Computed values

According to transition-state theory on optB88-vdW//r2SCAN+rVV10, the reaction MoO2(acac)2 → C10H13MoO6* + H* (by C-H scission, on the surface's metal atoms; MoO2(acac)2 = bis(acetylacetonato)dioxomolybdenum) at a full inhibitor layer of aniline (bound by aniline → C6H6N* + ½ H2; 4.5 per nm²) on pristine (100) surface of TiN (1.78 nm² cell, gas at 10 Pa) (remark: not checked against measurements; from a constrained structure, not a true saddle; its electronic state is in doubt; the final products' energy is unknown; with estimated vibrations) has a log10 of the site-normalised net rate (s⁻¹) at 150 °C, parallel reactions not considered of -35.8, a log10 of the site-normalised net rate (s⁻¹) at 250 °C, parallel reactions not considered of -30.1 and a log10 of the site-normalised net rate (s⁻¹) at 350 °C, parallel reactions not considered of -26.1.